DFT results

* K3Na3H4F2 in Cm: r²SCAN+D3(BJ) (remark: doubtful: it includes the strain energy of another functional's geometry) mixing enthalpy with respect to P-3m1 K3H2F and P-3m1 Na3H2F 54.10 meV per atom
* KNa5H4F2 in Cm: hybrid DFT (HSE06) (remark: doubtful: it includes the strain energy of another functional's geometry) mixing enthalpy with respect to P-3m1 K3H2F and P-3m1 Na3H2F 25.38 meV per atom